DFT results

formula & space group & case & theory & remark & result \\
\hline
CdMgSe$_{2}$ & P4/mmm & - & r²SCAN & - & volume 22 Å³ per atom \\
GdZn2Ge2 & I4/mmm & - & GGA-PBEsol & - & unit-cell edge length a 4.019 Å; lattice parameter c 11.33 Å; density 7.861 g/cm^3; avg. NN distance r$_{NN}$ 2.656 Å; average nearest-neighbor distance around Ge (CN = 5) 2.545 Å \\
Cr6SnGe & P-3m1 & 2 + 2 superlattice & HSE & - & theoretical E$_{gap}$ 0.0 eV \\
AgFeY$_{2}$ & P4/mmm & - & HSE & - & magnetization M 0.4 μB/atom \\
Al$_{2}$PSb & R$\bar{3}$m & - & HSE & - & electronic density of states near the Fermi level (within about 0.4 eV) 0.302 states/eV per atom \\
CoSrBaGe & Pm & 2 + 2 superlattice & r²SCAN & - & electronic density of states near the Fermi level (within about 0.4 eV) 1.050 states/eV per atom \\
Y2MnRh2 & Immm & - & PET-OMat-S (machine-learned potential) & - & formation enthalpy -0.6 eV atom⁻¹ \\
CsKCAs2 & Cm & 1 + 1 superlattice & GGA-PBEsol & - & formation enthalpy 0.1 eV atom⁻¹ \\
CuBaAs & Cmcm & - & PET-MAD-S 1.6 (machine-learned potential) & - & formation enthalpy -0.9 eV atom⁻¹ \\
SiP & - & sheet, two layers, turned 180°, P over a hollow & rVV10 & - & electron affinity χ 4.6 eV \\
MnCoPtGa & F-43m & - & GGA-PBEsol & - & density 12.10 g/cm^3; avg. NN distance r$_{NN}$ 2.565 Å; unit-cell edge length a 5.924 Å; average nearest-neighbor distance around Ga (CN = 8) 2.565 Å \\
AgTi$_{2}$Zr$_{2}$ & Cmme & 2 + 2 superlattice & GGA-PBEsol & doubtful: this method may have relaxed the cell to another structure than the given one & electronic density of states near the Fermi level (within about 0.4 eV) 1.106 states/eV per atom \\